## BiTmS3 (P2_13)
r2SCAN+rVV10 results
remark: 4f moments left out
magnetic moment per atom: 0.00 μ_B/atom

## RaB2O4 (C2/m), (001) surface plane
r2SCAN+rVV10 results
surface formation energy: 0.46 J m-2

## Pd12W (Im-3), (321) surface plane
DFT-r2SCAN results
surface formation energy: 1.77 J m-2

## ReK2O3 (Immm)
r2SCAN+rVV10 results
cell volume per atom: 17.4 Å3/atom

## Tl8Ge5O14 (R-3c)
DFT-HSE06 results
theoretical band gap: 3.01 eV

## Te4S5 (C2), (20-3) surface plane
r2SCAN+rVV10 results
surface formation energy: 0.28 J m-2

## Mo6AcLiSe6S2 (P1)
DD-RSH-CAM with spin-orbit coupling results
theoretical smallest vertical gap relative to the band gap Eg, both from DD-RSH-CAM: 0.13 eV

## SrPo (Fm-3m), H_i center
r2SCAN, against HSE06's band edges results
EC − ED: 1.32 eV
acceptor CTL w.r.t. VBM: 0.95 eV
ionization energy of the deepest defect level, measured from the nearer band edge: 0.95 eV
formation energy of H_i⁺ at the VBM: 1.20 eV